Computed values

* ordered InSe0.5S0.5 (space group Cm): PBE+D3(BJ) atomic volume 27.7 A^3/atom
* TiTaW2Mo4 (space group P4/mmm), +0.75% biaxial strain in the (001) plane: EAM (force field) atomic volume 16.4 A^3/atom